With scalar-relativistic r2SCAN, we obtain for a two-atom system of uncharged Ne and La in free space (lowest electronic state found, the interaction energy over the bare nuclei's repulsion) (remark: not checked against measurements; r2SCAN's free La atom has a configuration that isn't the lowest in CCSD(T)) a screening function (1.5 Å apart) of 0.00243, a screening function (1.6 Å apart) of 0.00180, a screening function (1.8 Å apart) of 0.000968, a screening function (2 Å apart) of 0.000496, a screening function (2.2 Å apart) of 0.000241 and a screening function (2.4 Å apart) of 0.000119.
Calculations on the reaction O-H* + HfCp2Cl2 → O-Hf(C5H5)2Cl* + HCl (HfCp2Cl2 = dichlorobis(cyclopentadienyl)hafnium) at a full inhibitor layer of (dimethylamino)trimethylsilane (bound by SiMe3(NMe2) + H* → SiC3H9* + C2H7N; 2.5 per nm²) on amorphous HfO₂ with 6.7 OH per 100 Å² of surface (1.19 nm² cell, gas at 10 Pa) with transition-state theory on optB88-vdW//r2SCAN+rVV10 (remark: not checked against measurements; one patch of a glass that a learned potential made; with estimated vibrations) yield a log10 of the net rate per site in s⁻¹, ignoring competing reactions (150 °C) of -14.4, a log10 of the net rate per site in s⁻¹, ignoring competing reactions (250 °C) of -11.4 and a log10 of the net rate per site in s⁻¹, ignoring competing reactions (350 °C) of -9.4.
Calculations on the aqueous cleavage of the B-N bond of B(OH)2-NHBH2 (a cluster model of boron nitride) by HF (3 further explicit waters, etchant at 1 mol/L, associative path) with LC-ωPBE-D3(BJ)/SMD//B3LYP-D4 (remark: this method missed its lab check) yield a Gibbs energy barrier at 25 °C (largest rise from the reactants or any minimum reached first) of 65.2 kJ/mol and a log10 of the Eyring rate per bond in s⁻¹ (25 °C, 1 mol/L of etchant) of 1.4.
With DFT (r2SCAN), we obtain for an O atom (bonded to 3 In; 3.76 Å from the defect) at an O vacancy holding one H (charge -1; as H on metal; the missing O was bonded to 3 In and 1 Zn; nearest metals Ga at 1.7 Å, In at 1.7 Å, In at 2.5 Å, In at 2.9 Å and Zn at 3.2 Å) in amorphous In-Ga-Zn oxide (In:Ga:Zn = 4:1:1) (remark: such values missed their lab check; a learned potential made the glass; metals trap two of the electrons, and in HSE06 such forms are almost never as stable as charge +1) a quadrupole coupling C_Q of ¹⁷O of 5.86 MHz and a field-gradient asymmetry η of 0.66.
Calculations on wurtzite AlN with an aluminum vacancy at a 180° domain wall on the (101̄0) plane (the zigzag inversion boundary IDB*, charge -3, one defect per 93 Å² of wall, wall moving held flat) with PBEsol on r2SCAN+rVV10 geometries (remark: not checked against measurements) yield a barrier for the same area of wall without the defect of 2.868 eV.
With ωB97M-V//ωB97X-D3(BJ), we obtain for the reactant complex of the gas-phase oxidative addition RhCl3 + NH3 → RhH(NH2)Cl3 (singlet) (remark: not checked against measurements; a ground state's spin is unsure) an enthalpy at 298 K relative to the separated reactants of -149.2 kJ/mol.
With r2SCAN+rVV10, we obtain for Mg adatom on a free-standing 1T-SnS₂ monolayer containing a single top-layer S vacancy (at the transition state for passing through) a deformation energy of the sheet of 1.92 eV.
Calculations on the reaction Si-O + H2O → Si-OH + H-O of one molecule with one Si-O bond in hydrogen-free silicon oxycarbide glass with 9 atomic percent carbon (simulated as Si₄₂C₁₀O₆₄) (at one 1.63 Å bond picked as typical, with the attacked Si bonded to 3 O and 1 C, and the leaving O to 2 Si at an angle of 139° to the bond) with transition-state theory on r2SCAN+rVV10 (remark: not checked against measurements; the glass is a bond-switching model; other bonds change too; may be several orders of magnitude too high; the highest of 3 saddles; rough, as the saddle's unstable mode wasn't resolved; no tunnelling or back reaction) yield a log10 of the rate per bond in s⁻¹ (in equilibrium with the gas at 1 bar, 25 °C) of -29.4.